{"formula": "SnZrCa2PN3", "sg": "Pm, monoclinic", "xc": "PBEsol", "E_form [eV per atom]": -0.87}
{"formula": "Bi2Ca4BaO2", "sg": "Pmm2, orthorhombic", "xc": "r2SCAN", "E_form [eV per atom]": -1.94}
{"formula": "Ga2Ir3Fe", "sg": "P4/mmm, tetragonal", "xc": "r2SCAN", "remark": "doubtful: it includes the strain energy of another functional's geometry", "E_form [eV per atom]": -0.37}
{"formula": "AlNi12Si3", "sg": "P4/mmm, tetragonal", "xc": "optB86b-vdW", "remark": "doubtful: it includes the strain energy of another functional's geometry", "E_form [eV per atom]": -0.45}
{"formula": "Mn2TaB", "sg": "Cmcm, orthorhombic", "xc": "PBEsol", "E_form [eV per atom]": -0.52}
{"formula": "NiCo3Zr2Si4", "sg": "P-4m2, tetragonal", "xc": "LDA", "E_form [eV per atom]": -0.91}
{"formula": "Hf6Co4Si3Ge3", "sg": "Amm2", "xc": "PBEsol", "E_form [eV per atom]": -0.81}
{"formula": "Rh3Mn2Li", "sg": "P4/mmm, tetragonal", "xc": "PBEsol", "E_form [eV per atom]": -0.09}
{"formula": "Sn4CoMn3Y2", "sg": "P-4m2, tetragonal", "xc": "PET-OMat-S (machine-learned potential)", "E_form [eV per atom]": -0.19}
{"formula": "SnNiPd2", "sg": "P4/nmm, tetragonal", "xc": "PET-OMat-S (machine-learned potential)", "E_form [eV per atom]": -0.36}
{"formula": "Rh2Ni6La4SiGe7", "sg": "I-42m, tetragonal", "xc": "PBEsol", "E_form [eV per atom]": -0.80}
{"formula": "MoMgS4", "sg": "P2/c, monoclinic", "xc": "AM05", "remark": "doubtful: it includes the strain energy of another functional's geometry", "E_form [eV per atom]": -0.52}